Within r2SCANh, Ga4Al2P4S3 (Cmc21, #36) is found to have a magnetic moment per atom of 0.00 Bohr magnetons per atom.
Within r2SCAN, Li3CuZn2Ge2 (P-4m2, #115) is found to have a magnetic moment per atom of 0.00 Bohr magnetons per atom.
D019 Ti3Ga (P63/mmc) was studied in r2SCAN, where its magnetic moment per atom equals 0.00 Bohr magnetons per atom.
sodium bismuth double tungstate (P-1, #2) was studied in r2SCAN, where its bulk modulus K equals 56 GPa.
Mg4Ag3AuSb4(001) surface (I-4c2, #120) was studied in r2SCAN+rVV10, where its surface energy σ equals 0.69 J/m².
Within r2SCAN, Sr2Al(401) surface (C2/m, #12) is found to have a work function Φ of 2.43 eV.
Within r2SCAN, the (11-20) surface of BaSnF6 (R-3) is found to have a surface energy σ of 0.29 J/m².
K4ZnBi2 (R-3m, #166) (temperature: 300) was studied in Boltzmann equation in r2SCAN+rVV10, where its mean κ_lat at T = 300 K obtained by solving the phonon Boltzmann equation with r2SCAN force constants equals 0.81 W/m·K, its r2SCAN BTE phonon thermal conductivity κph in the direction of poorest heat conduction at 300 K equals 0.78 W/m·K, its κL anisotropy (max/min) at 300 K from the r²SCAN phonon BTE equals 1.07, its mean relative phonon linewidth at 300 K (BTE, r2SCAN) equals 4.42 % and its proportion of κL due to wave-like phonon tunnelling at 300 K (Boltzmann equation, r2SCAN) equals 10.34 %.